Computed values

crystal	space group	case	measured	method	result
Pt3TeSe3	No. 160	spin-orbit: if heavy	-	the Boltzmann equation for a metal (on r²SCAN's electron-phonon coupling, with PBEsol's spin-orbit correction)	r2SCAN electron-phonon resistivity at room temperature, SOC-corrected where applicable 33.27 uOhm cm; electron-phonon resistivity at room temperature along the direction of highest conductivity 24.55 uOhm cm; resistivity anisotropy ρ_max/ρ_min 4.69; electron λ_mfp (300 K, r2SCAN, any SOC correction applied) 7.4 nm; electron transport relaxation time τ_tr at room temperature (Drude model, r2SCAN, incl. any SOC correction) 13.1 fs; r2SCAN square-wire resistivity ρ (w = 8 nm, T = 300 K, any SOC correction included) 41.1 uOhm cm
ordered Rb0.5K0.5TaO3	No. 225	-	-	PBEsol	formation energy -2.70 eV/atom
Ni2GaGe	No. 25	-	-	r2SCAN	formation energy -0.34 eV/atom
Ca2MgMoH6	Fm-3m	-	-	r2SCAN	formation energy -0.38 eV/atom
KCaAg8Au2(010) slab	No. 47	-	-	PBEsol	γ_surf 0.79 J/m^2
Zn4B6O13	No. 217	-	-	r2SCAN	rigidity modulus 95 GPa; elastic modulus (E) 247 GPa
Ca2YP2	P-3m1	-	-	r2SCAN	optical transmission window width above the lowest-energy plasmon 0.58 eV; spectral bandwidth of optical hyperbolicity 0.35 eV; CIELAB chroma C*_ab 9; CIELAB L* 67; a* value -5; yellowness (b*) 7
In3AsP2	Imm2	(132) surface	-	r2SCAN	γ_surf 0.67 J/m^2
Sc3CuAl7Ge	No. 47	-	-	r2SCAN	bulk modulus B_0 96 GPa
Cs3ReO5	No. 19	-	-	r²SCAN0	calculated E_g 5.49 eV
InSbS3(102) slab	No. 11	-	-	r²SCAN+rVV10	γ_surf 0.21 J/m^2
FeV2O6	No. 15	-	FeV2O6 (phase not stated): formation enthalpy = -1899 kJ/mol (298 K)	r²SCAN+U	formation energy -2.18 eV/atom
WSeS	No. 187	-	-	HSE06+D3	cell volume per atom 17.8 Å³ per atom
SrC6F	P-6m2	-	-	PBEsol	300 K nanowire resistivity for a square cross section 8 nm on a side 13.7 uOhm cm
ScHf4MoTc2O(310) slab	No. 123	-	-	r2SCAN	γ_surf 2.36 J/m^2
MgIn3SnP5	No. 8	-	-	r²SCAN+rVV10	mass density 4.23 g cm⁻³; E_hull (compound itself excluded from the hull) 18 meV/atom; energy of cohesion 3.45 eV/atom